Simulation summary

- CdCl2 (space group R-3m), +1.5% shear strain between [1-100] and [0001]: optB88-vdW E_strained − E_unstrained 0.128 meV per atom, stress in shear 0.108 GPa
- AlIn5N6 (space group P-4m2, no. 115), +2.25% biaxial strain in (001), no Poisson relaxation: PET-OMAD-S (machine-learned potential) E_strained − E_unstrained 13.26 meV per atom, average in-plane stress (tensile positive) 6.187 GPa
- O6Si2Ti (space group C2, no. 5), (001) plane strained biaxially by +1.6%: DFT (PBEsol) E_strained − E_unstrained 0.916 meV per atom, average in-plane stress (tensile positive) 0.974 GPa
- Tl2TeCl6 (space group Fm-3m), +1% uniaxial strain along [001]: PET-MAD-S 1.6 (machine-learned potential) E_strained − E_unstrained 0.149 meV per atom, uniaxial stress (tension positive) 0.170 GPa
- Ta2NiS5 (space group Cmcm), +1% biaxial strain in the (010) plane: PBE+D3(BJ) E_strained − E_unstrained 2.139 meV per atom, average in-plane stress (tensile positive) 1.670 GPa
- Zn6S5Se (space group P-4m2), +4.5% uniaxial strain along [110], other dimensions held: Stillinger-Weber (force field) E_strained − E_unstrained 13.07 meV per atom, uniaxial stress (tension positive) 4.569 GPa
- PtCu3Sn4 (space group P2/m), +2% biaxial strain in the (010) plane: PET-OMat-S (machine-learned potential) E_strained − E_unstrained 4.863 meV per atom, average in-plane stress (tensile positive) 1.843 GPa
- FeO6RuTi2 (space group R3, no. 146), [11-20] axis strained uniaxially by -0.75%: PET-MAD-S 1.6 (machine-learned potential) E_strained − E_unstrained 0.176 meV per atom, uniaxial stress (tension positive) -0.990 GPa
- Ir3Mn (space group Cmcm, no. 63), (001) plane strained biaxially by -1%: PET-OMat-S (machine-learned potential) E_strained − E_unstrained 4.438 meV per atom, average in-plane stress (tensile positive) -5.405 GPa
- CoCu4Ni2 (space group Imm2, no. 44), [010] axis strained uniaxially by +0.75%: EAM (force field) E_strained − E_unstrained 0.203 meV per atom, uniaxial stress (tension positive) 0.756 GPa
- InGaPAs (space group P3m1), +1.2% biaxial strain in the (0001) plane: DFT-LDA E_strained − E_unstrained 3.108 meV per atom, average in-plane stress (tensile positive) 1.741 GPa
- NbO6Sr2Ti (space group P4/mmm, no. 123), strained +1.5% in shear between [110] and [001]: CHGNet 0.3.0 (machine-learned potential) E_strained − E_unstrained 0.423 meV per atom, stress in shear 0.718 GPa